TiWMo2Si8 (Pmmm) | GGA-PBEsol | calculated electronic band gap 0.00 eV
Sr2AlVO6 (Fm-3m) | HSE06 | enthalpy of formation -2.95 eV/atom
HgPt2La2 (Immm, orthorhombic) | HSE06 (remark: without LO-TO splitting) | highest-frequency Γ mode without LO–TO splitting 144 cm-1
Sr4N2HI (R-3m, rhombohedral), at the lattice parameters of Ba4N2HI | PBE0+SOC | calculated electronic band gap 3.07 eV
TlPbCsCl6 (P312, trigonal) | LDA (remark: doubtful: it relaxed to a cell whose proportions differ from the given one's by over 8%) | min. optical phonon freq. at Γ (imag. as negative) -28.17 cm-1
CdZn3Be2S4Te2 (P1, triclinic) | HSE06 | bulk modulus K 65 GPa
Mg2Na2PAs (P4mm, tetragonal) | PET-MAD-S 1.6 (machine-learned potential) | elastic constant C44 26.06 GPa | Hill-averaged Poisson ratio 0.202 | longitudinal sound velocity vl (polycrystalline) 5.612 km s⁻¹ | transverse elastic wave velocity in the polycrystal 3.429 km s⁻¹ | elastic Debye temperature θD 402.6 K
ZrHfCa2Sb4 (P2/m, monoclinic) | PET-OMat-S (machine-learned potential) | enthalpy of formation -0.75 eV/atom
CoMoN2 (P63mc) | WC | DOS near EF (about ±0.2 eV) 0.924 states/eV per atom | electron spin polarization in an energy window around EF -48.15 % | max. atomic spin moment ms 1.988 Bohr magnetons
InTa2 (I4/mmm, tetragonal) | HSE06 | calculated electronic band gap 0.00 eV
SnPb2CaTe4 (P2/m, monoclinic), uniaxial strain ε = +2.4% along [001] | HSE06 | volume 33.9 Å3/atom
SnSe (P3m1, trigonal), +1.2% (0001) biaxial strain | HSE06 (remark: doubtful) | calculated electronic band gap 0.57 eV [expt.: unstrained SnSe (Pnma): band gap = 0.86 eV (300 K, indirect)]
RuFrCl2F4 (P-1, triclinic) | HSE06 (remark: not the ground state) | net magnetization 0.38 Bohr magnetons per atom
ordered Cd0.5Zn0.5S (I-42d, tetragonal), at the lattice parameters of MgZnS2 | LAK | calculated electronic band gap 2.62 eV
Ir2PtNi (I-4m2), +1.5% biaxial strain in the (001) plane, other dimensions held | vdW-DF-cx | DOS near EF (about ±0.2 eV) 1.240 states/eV per atom | avg. Fermi velocity vF 3.261 10⁵ m/s | strain-induced change in total energy 14.12 meV/atom | average of the two in-plane principal stresses (tension taken as positive) 9.830 GPa
LaBa2SbO6 (Fm-3m, cubic), at the lattice parameters of Ba2HoSbO6 | HSE06 | min. optical phonon freq. at Γ (imag. as negative) -144.0 cm-1